* lithium silicide (Li2Si) (space group R-3m), positive charge carriers (holes): r2SCAN + SOC (remark: The undoped crystal's own electrons and holes change the coefficient by 10 μV/K or more up to 10²¹ per cm³ at 300 K, up to 10²¹ at 600 K and up to 10²¹ at 900 K, and the second set's often at heavier doping and lower temperature too. Those values, of which some even have their sign reversed, hang on the overlap, and on giving electrons and holes the same relaxation time. r2SCAN can close a real gap. HSE06 gives these bands no gap) S (900 K, doping 1e+18 cm⁻³) -8 uV/K, S (900 K, doping 1e+19 cm⁻³) -8 uV/K, S (900 K, doping 1e+20 cm⁻³) -8 uV/K, S (900 K, doping 1e+21 cm⁻³) -9 uV/K